compound  space group  system  functional  remark  result
tetragonal Cu2RuNb  No. 123  -  PBEsol  -  ρ × λ (directional average) 9.225 10⁻¹⁶ Ω m²; bulk resistivity × MFP, basal plane 7.702 10⁻¹⁶ Ω m²; c-axis resistivity–mean free path product 15.26 10⁻¹⁶ Ω m²; Poisson's ratio ν_H in the Hill approximation 0.366; longitudinal wave speed c_L in a polycrystal 5.475 km/s; transverse wave speed c_T in a polycrystalline solid 2.516 km/s
WTiSi2  P4mm  -  PBEsol  -  ρ × λ (directional average) 10.84 10⁻¹⁶ Ω m²; bulk resistivity × MFP, basal plane 8.928 10⁻¹⁶ Ω m²; c-axis resistivity–mean free path product 18.98 10⁻¹⁶ Ω m²; Poisson's ratio ν_H in the Hill approximation 0.242; longitudinal wave speed c_L in a polycrystal 6.531 km/s; transverse wave speed c_T in a polycrystalline solid 3.812 km/s
tetragonal AlCuNb2  No. 139  -  PBEsol  -  ρ × λ (directional average) 10.37 10⁻¹⁶ Ω m²; bulk resistivity × MFP, basal plane 8.033 10⁻¹⁶ Ω m²; c-axis resistivity–mean free path product 24.76 10⁻¹⁶ Ω m²; Poisson's ratio ν_H in the Hill approximation 0.351
HfPdAuGa  F-43m  -  PBEsol  -  ρ × λ (directional average) 12.22 10⁻¹⁶ Ω m²
CaCuB  P-6m2  -  N12  doubtful: it relaxed to a cell whose proportions differ from the given one's by over 8%  ρ × λ (directional average) 7.525 10⁻¹⁶ Ω m²; bulk resistivity × MFP, basal plane 7.336 10⁻¹⁶ Ω m²; c-axis resistivity–mean free path product 7.934 10⁻¹⁶ Ω m²; Poisson's ratio ν_H in the Hill approximation 0.371; longitudinal wave speed c_L in a polycrystal 5.105 km/s; transverse wave speed c_T in a polycrystalline solid 2.308 km/s
hexagonal Sr2Zn2GeSn  No. 187  lattice fixed to that of Ba2Zn2GeSn  PBEsol  -  ρ × λ (directional average) 49.16 10⁻¹⁶ Ω m²; bulk resistivity × MFP, basal plane 37.09 10⁻¹⁶ Ω m²; c-axis resistivity–mean free path product 141.0 10⁻¹⁶ Ω m²
tetragonal RuWHf2  No. 123  -  PBEsol  -  ρ × λ (directional average) 7.302 10⁻¹⁶ Ω m²; bulk resistivity × MFP, basal plane 6.727 10⁻¹⁶ Ω m²; c-axis resistivity–mean free path product 8.809 10⁻¹⁶ Ω m²; Poisson's ratio ν_H in the Hill approximation 0.309; longitudinal wave speed c_L in a polycrystal 4.529 km/s; transverse wave speed c_T in a polycrystalline solid 2.382 km/s
rhombohedral ZnGaPdLa  No. 160  -  PBEsol  -  ρ × λ (directional average) 12.03 10⁻¹⁶ Ω m²; bulk resistivity × MFP, basal plane 10.13 10⁻¹⁶ Ω m²; c-axis resistivity–mean free path product 19.25 10⁻¹⁶ Ω m²; Poisson's ratio ν_H in the Hill approximation 0.353; longitudinal wave speed c_L in a polycrystal 3.961 km/s; transverse wave speed c_T in a polycrystalline solid 1.887 km/s
MoNi  P4/mmm  -  LDA  -  ρ × λ (directional average) 5.317 10⁻¹⁶ Ω m²; bulk resistivity × MFP, basal plane 4.628 10⁻¹⁶ Ω m²; c-axis resistivity–mean free path product 7.574 10⁻¹⁶ Ω m²; Poisson's ratio ν_H in the Hill approximation 0.338; longitudinal wave speed c_L in a polycrystal 6.329 km/s; transverse wave speed c_T in a polycrystalline solid 3.130 km/s
tetragonal SnHf2  No. 139  -  PBEsol  -  ρ × λ (directional average) 27.16 10⁻¹⁶ Ω m²; bulk resistivity × MFP, basal plane 36.05 10⁻¹⁶ Ω m²; c-axis resistivity–mean free path product 18.18 10⁻¹⁶ Ω m²; Poisson's ratio ν_H in the Hill approximation 0.323
C15 Ni2Zr  -  -  r2SCAN  doubtful: two programs disagree under PBEsol  ρ × λ (directional average) 10.41 10⁻¹⁶ Ω m²
tetragonal GaCu2Sc  No. 123  -  PBEsol  -  ρ × λ (directional average) 12.35 10⁻¹⁶ Ω m²; bulk resistivity × MFP, basal plane 12.01 10⁻¹⁶ Ω m²; c-axis resistivity–mean free path product 13.07 10⁻¹⁶ Ω m²; Poisson's ratio ν_H in the Hill approximation 0.390; longitudinal wave speed c_L in a polycrystal 4.527 km/s; transverse wave speed c_T in a polycrystalline solid 1.920 km/s
hexagonal RhLaGe  No. 187  -  PBEsol  -  ρ × λ (directional average) 12.45 10⁻¹⁶ Ω m²; bulk resistivity × MFP, basal plane 13.30 10⁻¹⁶ Ω m²; c-axis resistivity–mean free path product 11.04 10⁻¹⁶ Ω m²; Poisson's ratio ν_H in the Hill approximation 0.443
PdSnS2  R-3m  -  PBEsol  -  ρ × λ (directional average) 9.164 10⁻¹⁶ Ω m²; bulk resistivity × MFP, basal plane 9.292 10⁻¹⁶ Ω m²; c-axis resistivity–mean free path product 8.918 10⁻¹⁶ Ω m²; Poisson's ratio ν_H in the Hill approximation 0.351; longitudinal wave speed c_L in a polycrystal 4.554 km/s; transverse wave speed c_T in a polycrystalline solid 2.180 km/s
cubic AuRuHfMg  No. 216  -  PBEsol  -  ρ × λ (directional average) 10.74 10⁻¹⁶ Ω m²
tetragonal RhCa2  No. 139  -  PBEsol  -  ρ × λ (directional average) 14.50 10⁻¹⁶ Ω m²; bulk resistivity × MFP, basal plane 15.32 10⁻¹⁶ Ω m²; c-axis resistivity–mean free path product 13.08 10⁻¹⁶ Ω m²; Poisson's ratio ν_H in the Hill approximation 0.282; longitudinal wave speed c_L in a polycrystal 3.747 km/s; transverse wave speed c_T in a polycrystalline solid 2.063 km/s